Computed values

When Al(CH₃)F(a) → Al(CH₃)(a) + F(a) on the Rh(100) facet is calculated with harmonic transition-state theory on rev-vdW-DF2 (remark: this method missed its lab check on barriers), the log10(kf/s⁻¹) at 200 °C is 1.6, the log10(kf/s⁻¹) at 300 °C is 3.7, the log10(kf/s⁻¹) at 400 °C is 5.1 and the log10 of the reverse rate constant in s⁻¹ at 300 °C, per site at unit coverages is 10.6. When the reaction Mo(CH2CHCH2)Cp(CO)2* → Mo(CH2CHCH2)(CO)2* + (Cp)* on Mo(321) precovered with 10.8 H per nm² (1.67 nm² cell) is calculated with harmonic transition-state theory on optB88-vdW//rev-vdW-DF2 (remark: the same calculation in rev-vdW-DF2 missed its lab check on clean surfaces' barriers; an adsorbate's ring lies on the surface, and has nearly left its metal; the barrier may be too high, as the path starts above the reactants' lowest state; may be too fast, as any rise to the separated fragments isn't counted), the log10(kf/s⁻¹) at 200 °C is 10.4, the log10(kf/s⁻¹) at 300 °C is 11.0 and the log10(kf/s⁻¹) at 400 °C is 11.5. When cyclo[CH₂CH₂CH₂CH₂CH₂CH₂CH₂CH]* + * → cyclo[CH₂CH₂CH₂CH₂CH₂CH₂CHCH]* + H* over Ir(100) is calculated with harmonic transition-state theory on RPBE//rev-vdW-DF2, the log10(kf/s⁻¹) at 200 °C is 10.4, the log10(kf/s⁻¹) at 300 °C is 10.8, the log10(kf/s⁻¹) at 400 °C is 11.1 and the log10 of the reverse rate constant in s⁻¹ at 300 °C, per site at unit coverages is 5.6. We ran harmonic transition-state theory on optB88-vdW//rev-vdW-DF2 on the CH₃CH₂I* → CH₂CH₂I* + H* step on an Ru(0001) slab with 3.1 Me-amd per nm² already adsorbed (1.59 nm² cell, Me-amd: N,N'-dimethylacetamidinate) (remark: the same calculation in rev-vdW-DF2 missed its lab check on clean surfaces' barriers; only an estimate, as no saddle converged; may be too fast, as any rise to the separated fragments isn't counted; a reactant or product has no intact minimum; further bonds break past the saddle) and found that its log10(kf/s⁻¹) at 200 °C is 4.4, its log10(kf/s⁻¹) at 300 °C is 5.8 and its log10(kf/s⁻¹) at 400 °C is 6.8.